{"compound": "Ca₃WO₆", "space_group": "R3̄", "system": "Nb-on-W substitution, crystallographic site 3b, atomic coordinates (0, 0, 0.5)", "method": "HSE", "remark": "further charges may be stable", "(+1/−1) charge transition level above the VBM [eV]": 1.18, "(+1/−1) charge transition level below the CBM [eV]": 3.69}
{"compound": "Cd₂B₂O₅", "space_group": "P1̄", "system": "Si-on-B substitution, crystallographic site 2i, (x, y, z) = (0.33, 0.33, 0.66)", "method": "HSE", "(+1/−1) charge transition level above the VBM [eV]": 4.04, "(+1/−1) charge transition level below the CBM [eV]": 0.31}
{"compound": "Ca₂Ta₂O₇", "space_group": "C2/m", "system": "interstitial O", "method": "r²SCAN with HSE06 band edges", "(+2/+1) charge transition level above the VBM [eV]": 0.12, "(+2/+1) charge transition level below the CBM [eV]": 6.12, "(+1/0) charge transition level above the VBM [eV]": 0.93, "donor ionization energy (+1/0) [eV]": 5.32, "acceptor ionization energy (0/−1) [eV]": 3.09, "(0/−1) charge transition level below the CBM [eV]": 3.16}
{"compound": "RuAsTe", "space_group": "P21/c", "system": "As vacancy", "method": "HSE", "(+1/0) charge transition level above the VBM [eV]": 0.21, "donor ionization energy (+1/0) [eV]": 1.43, "acceptor ionization energy (0/−1) [eV]": 0.67, "(0/−1) charge transition level below the CBM [eV]": 0.97}